First-principles data

dried non-crystalline SiO2 with strained, surface-exposed Si and free OH at an areal density of 1.4 nm⁻², C atom (in C3H5O2; bonded to 2 H and 2 C) of reacted EtCOOH (split into C3H5O2 (on Si) and H (on O)), adsorbed at an areal density of 0.69/nm² by HSE06 ΔSCF on r²SCAN+rVV10 geometries (remark: not checked against measurements; one small patch, and a learned potential made the glass; the surface is metastable, as it has a lower form; other products may be lower) => core-level C 1s binding-energy shift (relative to C bonded to 2 H and 2 C in gaseous EtCOOH) 0.04 eV
Mo(110) slab with a p(2×1) array of O adatoms in threefold-coordinated hollows (½ monolayer), C atom (in C5H7O2; bonded to 3 H and C; one of 2 alike) of reacted acetylacetone (enol) (split into C5H7O2 (on Mo) and H (on Mo)), adsorbed at an areal density of 0.89/nm² by r²SCAN ΔSCF on r²SCAN+rVV10 geometries (remark: not checked against measurements; other products may be lower) => core-level C 1s binding-energy shift (relative to C bonded to 3 H and C in gaseous Hacac, 1.49 Å from its heavy neighbour, after adding the adsorbate-free surface's work function) -0.90 eV, initial-state part of the C 1s shift (relative to C bonded to 3 H and C in gaseous Hacac, 1.49 Å from its heavy neighbour, after adding the adsorbate-free surface's work function) 1.24 eV, final-state (screening) part of the C 1s shift (relative to C bonded to 3 H and C in gaseous Hacac, 1.49 Å from its heavy neighbour, after adding the adsorbate-free surface's work function) -2.14 eV
SiO2/4H-SiC(1-100), C atom (bonded to 3 Si at 1.78 to 1.81 Å; 1.9 Å from the defect's centre; 1.2 Å into the 4H-SiC from the interface) at interstitial H (charge -1; 0.6 Å into the amorphous SiO2 from the interface) in a stack by PBEsol ΔSCF on HSE06 geometries (remark: atoms' shifts narrowly missed their lab check; one small model of the interface; the H stays a proton, with its electrons on the stack's own atoms) => core-level C 1s binding-energy shift (relative to the mean line inside the 4H-SiC without the defect) -1.86 eV, initial-state part of the C 1s shift (relative to the mean line inside the 4H-SiC without the defect) -1.85 eV, final-state (screening) part of the C 1s shift (relative to the mean line inside the 4H-SiC without the defect) -0.01 eV
amorphous Al2O3 with 7.2 OH per nm², C atom (bonded to N and 2 C; one of 2 alike) of intact adsorbed benzotriazole, coverage 0.90 per nm² by PBEsol ΔSCF on r²SCAN+rVV10 geometries (remark: not checked against measurements; one small patch, and a learned potential made the glass; the surface is metastable, as it has a lower form) => core-level C 1s binding-energy shift (relative to C bonded to N and 2 C in gaseous benzotriazole, 1.38, 1.40 and 1.41 Å from its heavy neighbours) 0.08 eV
hydroxylated (-111) face of monoclinic-phase HfO2 bearing 2.3 terminal and 2.3 bridging OH groups per square nanometer, C atom (in C3H9HfNO; bonded to 2 H, N and C) of the adsorbed product of the step (O)2Hf(NEtMe)2* + H2O → (O)2Hf(NEtMe)(OH)* + HNEtMe (earlier: Hf(NEtMe)4 binds at O-H and loses NEtMe as HNEtMe, then the grafted group loses NEtMe as HNEtMe to another O-H), adsorbed at an areal density of 0.76/nm² by HSE06 ΔSCF on r²SCAN+rVV10 geometries (remark: not checked against measurements; the product may have lower forms) => core-level C 1s binding-energy shift (relative to C bonded to 2 H, N and C in gaseous Hf(NEtMe)4) -0.04 eV
p(2×2)-O/Ir(111) (0.25 ML, fcc hollow), C atom (in CH3; bonded to 3 H, and to Ir of the surface; one of 2 alike) of reacted GaMe3 (split into CH3Ga (on Ir) and 2 × CH3 (on Ir)), adsorbed at an areal density of 0.98/nm² by PBEsol ΔSCF on r²SCAN+rVV10 geometries (remark: not checked against measurements; other products may be lower) => core-level C 1s binding-energy shift (relative to C bonded to 3 H and Ga in gaseous GaMe3, after adding the adsorbate-free surface's work function) -1.15 eV
clean Rh(111), C atom (bonded to H, C and N, and to Rh of the surface; one of 2 alike) of intact adsorbed pyrrole, adsorbed at an areal density of 1.01/nm² by PBEsol ΔSCF on r²SCAN+rVV10 geometries (remark: not checked against measurements) => core-level C 1s binding-energy shift (relative to C bonded to H, N and C in gaseous pyrrole, after adding the adsorbate-free surface's work function) -0.17 eV
clean NiAl(110), C atom (in CO; bonded to O, and to Ni of the surface) of reacted Mo(CO)6 (split into C5MoO5 (on Al and Ni) and CO (on Ni)), adsorbed at an areal density of 1.08/nm² by r²SCAN ΔSCF on r²SCAN+rVV10 geometries (remark: not checked against measurements; other products may be lower) => core-level C 1s binding-energy shift (relative to C bonded to O and Mo in gaseous hexacarbonylmolybdenum, after adding the adsorbate-free surface's work function) -2.43 eV, initial-state part of the C 1s shift (relative to C bonded to O and Mo in gaseous hexacarbonylmolybdenum, after adding the adsorbate-free surface's work function) 0.23 eV, final-state (screening) part of the C 1s shift (relative to C bonded to O and Mo in gaseous hexacarbonylmolybdenum, after adding the adsorbate-free surface's work function) -2.66 eV
(2×2)-O/Ru(0001) (0.25 ML, hcp hollow), C atom (bonded to O, and to Ru of the surface) of intact adsorbed CO, adsorbed at an areal density of 0.99/nm² by r²SCAN ΔSCF on r²SCAN+rVV10 geometries (remark: not checked against measurements) => core-level C 1s binding-energy shift (relative to C bonded to O in gaseous CO, after adding the adsorbate-free surface's work function) -5.55 eV, initial-state part of the C 1s shift (relative to C bonded to O in gaseous CO, after adding the adsorbate-free surface's work function) 0.41 eV, final-state (screening) part of the C 1s shift (relative to C bonded to O in gaseous CO, after adding the adsorbate-free surface's work function) -5.96 eV
am-InGaZnO4 with a surface OH concentration of 6.9 per nm², C atom (bonded to 3 H and N; one of 8 alike) of intact adsorbed Zr(NMe2)4, adsorbed at an areal density of 0.86/nm² by r²SCAN ΔSCF on r²SCAN+rVV10 geometries (remark: not checked against measurements; one small patch, and a learned potential made the glass; the surface is metastable, as it has a lower form; at best metastable, as a reacted form is lower) => core-level C 1s binding-energy shift (relative to C bonded to 3 H and N in gaseous Zr(NMe2)4) -0.43 eV, initial-state part of the C 1s shift (relative to C bonded to 3 H and N in gaseous Zr(NMe2)4) 0.39 eV, final-state (screening) part of the C 1s shift (relative to C bonded to 3 H and N in gaseous Zr(NMe2)4) -0.82 eV
diamond cubic Si in Fd-3m, As on Si's site next to C on Si's site, charge -1, atom: C with 3 Si at 1.87 to 1.88 Å, part of the defect by PBEsol ΔSCF on r²SCAN geometries (remark: such values missed their lab check; one k-point can split like atoms by about 0.3 eV) => core-level C 1s binding-energy shift (relative to C on Si's site at charge 0) -1.95 eV